Computed values

According to r2SCAN, tetragonal Ca2ZrPt7P3 (I-4m2) has a density of 12.06 g/cm³, a mean distance to the nearest neighbour of 2.540 Å, a lattice constant a of 4.059 Å, a lattice constant c of 27.24 Å and a mean distance from the Zr site to its 12 nearest neighbours of 2.861 Å.

According to PBEsol, tetragonal CsCuC2 (P4/mmm) has a volume of 27.5 Å³ per atom.

According to HSE06, PtNi3Ge2 (P4mm) has a calculated band gap of 0.00 eV.

At the OFR2 level, Mn3Ge (Pm-3m) (spins up-up-down) shows a calculated band gap of 0.00 eV. When Mn3Ge (phase not stated) is measured, the band gap is 0 eV (a metal, no gap).

According to HSE06, La2YScO6 (P-6m2) (-1% uniaxial strain along [0001]) has a calculated smallest direct gap of 3.036 eV, an energy relative to the unstrained cell of 2.128 meV/atom and a uniaxial stress, positive in tension of -3.341 GPa.

At the r2SCAN level, FeNi3Ag (Cmcm) shows a net magnetic moment of 1.00 μB per atom.

According to HSE06, tetragonal BaLa2MgS5 (I4/mcm) (+2% strain along [110], no Poisson relaxation) has a calculated band gap of 2.36 eV.

At the PBEsol level, tetragonal Ti2TaMo (P4/mmm) shows a formation energy of 0.01 eV per atom.

At the HSE06 level, monoclinic Cd2Hg3ZnSe6 (Cm) (pressure: 4 GPa) shows a volume of 26.5 Å³ per atom.

According to r2SCAN, trigonal Sc2In3AlN6 (P3m1) (+1.2% biaxial strain parallel to (0001)) has a volume of 11.8 Å³ per atom.

According to HSE06, YSc2GaN4 (Cm) (on the lattice of YSc2InN4) has a calculated smallest direct gap of 2.487 eV.

At the HSE06 level, L12 AgCu3 (Pm-3m) shows a density of states within about 0.2 eV of the Fermi level of 0.263 states/eV per atom.

According to r2SCAN+rVV10, C54 TiGe2 (Fddd) (+3% uniaxial strain along [100]) has a density of states within about 0.2 eV of the Fermi level of 0.328 states/eV per atom, an energy relative to the unstrained cell of 9.188 meV/atom and a uniaxial stress, positive in tension of 6.179 GPa.

At the HSE12 level, 1T-HfS2 (P-3m1) (-1% uniaxial strain along [0001]) shows a calculated smallest direct gap of 3.122 eV and a hole mass (harmonic mean over directions) of 0.773 m_e.

According to PET-OMat-S (machine-learned potential), SrAuAs (P-6m2) (+2.4% biaxial strain in the (0001) plane) has a volume of 26.3 Å³ per atom.

At the HSE06+BSE level, monoclinic Mg2PbO4 (C2/m) shows a median energy of the optical transitions of 7.237 eV.

According to r2SCAN, monoclinic Ca2LuAgTe4 (P2/m) has a bulk modulus of 47 GPa.

At the HSE06 level, monoclinic YCuSe2 (C2/m) (remark: doubtful) shows a mean electron effective mass of 0.79 electron masses.

According to OFR2, B20 MnSi has a density of states within about 0.2 eV of the Fermi level of 0.477 states/eV per atom, a spin polarisation near the Fermi level of -76.37 % and a largest spin moment on one atom of 1.083 μB. Experimentally, it has an ordered moment of 0.4 μB (B20, for Mn, approximate, low-temperature helical phase).

According to PBEsol, In3Ga5C6 (Pm) has a density of states within about 0.4 eV of the Fermi level of 0.087 states/eV per atom.

According to PBEsol, Mn5Pd (Amm2) has a formation energy of 0.05 eV per atom.

According to PET-OMat-S (machine-learned potential), Ga4SbN3 (P63mc) has a bulk modulus of 93 GPa.

At the PBEsol level, tetragonal CuMoFe2Pt4 (P4/mmm) (+1.5% biaxial strain parallel to (001)) shows a volume of 13.9 Å³ per atom.

At the r2SCAN+SOC level, tetragonal ZrTaAu8 (P4/m) shows a density of states within about 0.2 eV of the Fermi level of 0.530 states/eV per atom.